r²SCAN gives a substitutional N impurity at the Si site in zinc-blende SiGe (atomically ordered alloy, global-minimum geometry for each charge state q) (remark: not checked against measurements) a one third of the trace of the isotropic elastic dipole tensor, Tr(P)/3, in the 0 charge state (positive if the defect expands the lattice) of -10.5 eV.

HSE06 on r2SCAN geometries gives a Zn atom (bonded to 4 O; 3.31 Å from the defect) at an O vacancy (charge 0; the missing O was bonded to 1 In and 2 Ga; nearest metals Ga at 1.4 Å, In at 1.7 Å, Ga at 2.9 Å, Zn at 3.3 Å and Ga at 3.4 Å) in amorphous 1:2:1 indium-gallium-zinc oxide (remark: such values missed their lab check; a learned potential made the glass) a ⁶⁷Zn quadrupolar coupling constant C_Q of -18.9 MHz.